transition-state theory on rev-vdW-DF2//r²SCAN+rVV10 run on Si(100)-(2×1) surface with every surface dimer terminated by one H per atom, etch step H2O2(g) → H2O (near the surface, with no covalent bond to it) + O (on its neighbour Si and a further Si), with the surface's Si-Si parted (the first reaction of H2O2 near the Si-Si back bond of (*Si)2(*SiH)SiH), 1.18 nm² cell (remark: r2SCAN+rVV10 missed its lab check on barriers; another bond may react more easily) finished: log10 r (r in s⁻¹ per free site) from the gas phase at 1 Torr, 25 °C = -3.3, log10 r (r in s⁻¹ per free site) from the gas phase at 1 Torr, 250 °C = -1.0, log10 r (r in s⁻¹ per free site) from the gas phase at 1 Torr, 600 °C = 0.5, lg(k/s⁻¹) at 25 °C, reactant already adsorbed = 3.0, lg(k/s⁻¹) at 250 °C, reactant already adsorbed = 6.8, lg(k/s⁻¹) at 600 °C, reactant already adsorbed = 8.9
transition-state theory on rev-vdW-DF2//r²SCAN+rVV10 run on α-cristobalite SiO2(101) with single silanols (one OH per surface Si) at 4.9 per nm², reaction O-HfI3* + NH3 → O-HfI2(NH2)* + HI (co-reactant's ligand exchange; following O-H* + HfI4 → O-HfI3* + HI; the grafted Hf is bonded to one O and one OH of the surface), 1.63 nm² cell (remark: r2SCAN+rVV10 missed its lab check on barriers; a lower path may exist; the products lie above the transition state) finished: log10 r (r in s⁻¹ per free site), from the gas phase at 1 Torr and 200 °C = -2.4, log10 r (r in s⁻¹ per free site), from the gas phase at 1 Torr and 300 °C = -1.7, log10 r (r in s⁻¹ per free site), from the gas phase at 1 Torr and 400 °C = -1.1, common logarithm of the rate constant in s⁻¹ for the adsorbed reactant to cross the barrier at 100 °C = -6.1, common logarithm of the rate constant in s⁻¹ for the adsorbed reactant to cross the barrier at 200 °C = -2.1, common logarithm of the rate constant in s⁻¹ for the adsorbed reactant to cross the barrier at 300 °C = 0.4